Calculated properties

At the LDA level, the Y3ZnGa3Ge2(10-10) surface (space group P-62m) (6.1 Å film) (remark: doubtful: it includes the strain energy of another functional's geometry) shows a surface formation energy of 1.3 J m⁻².
According to GGA-PBEsol, the point defect Bi_Si in WTi2C2Si (space group P63/mmc) (1 in 8) has a N(E) within ~0.4 eV of E_F of 0.482 states/eV per atom.
According to PET-MAD-S 1.6 (machine-learned potential), the point defect N_C (site 2 of 4) in SnSi5C6 (space group R3) (1 in 24) has an energy of substitution of -1.0 eV.
At the PET-OMAD-S (machine-learned potential) level, CdZn2STe2 (space group Imm2) shows a lowest optical phonon frequency at Γ (imaginary shown as negative) of 42.43 1/cm.
At the GGA-PBEsol level, Mn2Pt2Ni7 (space group C2/m) shows a heat of formation of 0.0 eV per atom.
At the HSE06 level, the point defect V_As[0] in AuSiAs (space group P1) (36-atom cell) shows a calculated widest DOS gap near the Fermi level E_F of 0.448 eV and a calculated HOMO-LUMO energy gap ΔE_HL of 0.000 eV.
At the PET-OMat-S (machine-learned potential) level, the SrIr2As2(100) surface (space group I4/mmm) (4.0 Å film) shows a surface formation energy of 0.8 J m⁻².
According to PET-OMAD-S (machine-learned potential), Sc2Hf3N4 (space group P-3m1) (remark: without LO-TO splitting) has a highest optical phonon frequency at Γ of 570 1/cm.
At the r²SCAN level, the Y3Ag3Si2Ge(10-10) surface (space group P-62m) (6.0 Å film) shows a N(E) within ~0.2 eV of E_F of 0.314 states/eV per atom.
At the PBEsol+DMFT level, La2IrNi4Sb3 (space group P-4m2) shows a largest paramagnetic-state d-shell local moment at long times of 0.146 μB and a max. d-shell μ_inst of 1.005 μB.
At the LDA (VWN) level, a (001)-oriented film of AuAg4 (about 10 Å thick ({100} on the underlying cubic axes), with Cu for the outermost Ag) shows a N(E) within ~0.2 eV of E_F of 0.252 states/eV per atom.
According to PET-OMAD-S+D3(BJ) (machine-learned potential), the point defect Bi_Te in AgGaSTe (space group I212121) (1 in 8) has an energy of substitution of 1.1 eV.